Simulation summary

| crystal | symmetry | case | theory | remark | maximum zone-center phonon frequency (no LO-TO splitting) [cm⁻¹] |
|---|---|---|---|---|---|
| ordered Zr<sub>2.5</sub>Ti<sub>0.5</sub>Sn | I4/mmm | +1.5% shear strain between [001] and [110] | PBEsol | without LO-TO splitting | 212 |
| Ga3AlBAs5 | R3m | on the lattice of Ga3AlBP5 | r²SCAN | without LO-TO splitting | 690 |
| D019 Fe3Sn | P63/mmc | -1.2% biaxial strain in the (0001) plane | MACE-MPA-0 (machine-learned potential) | without LO-TO splitting | 195 |
| Au<sub>3</sub>RbSi | R3m | +1% biaxial strain in the (11-20) plane | N12 | without LO-TO splitting | 285 |
| A15 V3Si | Pm-3n | -2% uniaxial strain along [110] | HSE06 | without LO-TO splitting | 374 |
| InTiHf<sub>3</sub> | Imm2 | +1% uniaxial strain along [100] | MACE-MPA-0 (machine-learned potential) | without LO-TO splitting | 164 |
| Sc<sub>2</sub>LaCs<sub>3</sub>S<sub>6</sub> | Cm | - | PBEsol | without LO-TO splitting | 285 |
| HgBiOSe | C2 | - | r²SCAN | without LO-TO splitting | 461 |